When CsGe₂Br₅ (P2₁/m) is calculated with HSE06+D3, the calculated minimum direct band gap is 2.73 eV, the ρ is 4.26 g/cm3 and the formation energy with respect to competing phases is 13 meV/atom.

We ran r2SCAN on CaAg (Cmcm) and found that its ρ is 4.58 g/cm3, its formation energy with respect to competing phases is -31 meV/atom, its E_coh is 2.78 eV atom⁻¹ and its DOS at the Fermi level is 0.62 per eV per atom.

We ran the Bethe-Salpeter equation (on r2SCAN's bands) on lanthanum oxytelluride (I4/mmm) (gap: HSE06) and found that its S_1 exciton binding energy (BSE) is 0.294 eV, its E(first bright exciton) − E(S_1) is 0.000 meV, its energy of the first non-dark singlet exciton relative to the lowest singlet is 0.000 meV, its total oscillator strength of the first bright excitonic transition is 1.69 per nm³, its oscillator strength f of the lowest-energy bright exciton, maximized over light polarization is 2.5 per nm³ and its singlet–triplet exchange splitting of the lowest exciton is 37.1 meV.

When CsBaBi (P4/nmm) (element: Cs) is calculated with r2SCAN+rVV10, harmonic, the lowest ω_opt(Γ) (r2SCAN+vdW, negative if imaginary) is 25 cm⁻¹, the highest Γ-point phonon frequency without LO-TO splitting (r2SCAN) is 102 cm⁻¹, the r2SCAN minimum phonon frequency ω_min over cell-doubling modes (< 0 if imaginary) is 10 cm⁻¹, the wavenumber of the largest imaginary mode at the r²SCAN level (written as negative, 0 if absent) is 0 cm⁻¹, the highest r2SCAN phonon frequency is 113 cm⁻¹ and the mean phonon wavenumber at the r²SCAN level is 57 cm⁻¹.

When Sc₂B₂C (R3̄m) is calculated with r2SCAN+rVV10, the net magnetization is 0.0 Bohr magnetons per atom.

We ran HSE06 on KHgScS₃ (P2₁/m) and found that its calculated minimum direct band gap is 2.98 eV.

We ran DD-r2SCANH with spin-orbit coupling on Sr₂AsCl (R3̄m) and found that its excess of the smallest direct bandgap over the fundamental bandgap at the DD-r2SCANH level is 0.00 eV.

We ran r2SCAN on LaGaSi (I4₁md) and found that its room-temperature resistivity is 62 μΩ cm.

We ran r2SCAN on LiLuO2 (I41/amd) and found that its net magnetization is 0.0 Bohr magnetons per atom.

We ran r2SCAN+rVV10 on K3BaBiTe (P-6m2) and found that its net magnetization is 0.0 Bohr magnetons per atom.

When ordered Sr₀.₅Ca₀.₅SiP₂ (I4̄) is calculated with r2SCAN+rVV10, the net magnetization is 0.0 Bohr magnetons per atom.

When Li₂LaAsI₂ (I4/mmm) is calculated with r2SCAN+rVV10, the ρ is 4.63 g/cm3 and the E_coh is 3.68 eV atom⁻¹.

We ran r2SCAN+rVV10 on Rb₃NbTe₄ (Pnma) and found that its lowest optical phonon frequency ω_opt(Γ) is 20 cm⁻¹ and its maximum phonon frequency ω_max at Γ (with NAC) is 275 cm⁻¹.

We ran r2SCAN on Ca2MgTl (Fm-3m) and found that its volume per atom is 29 Å3/atom.

When MgPt₂Ga (Fm3̄m) is calculated with r2SCAN, the ρ is 13.41 g/cm3, the formation energy with respect to competing phases is 73 meV/atom, the E_coh is 4.72 eV atom⁻¹ and the DOS at the Fermi level is 0.40 per eV per atom.

We ran HSE06 on Li3La7(BO3)8 (P1) and found that its calculated minimum direct band gap is 6.54 eV.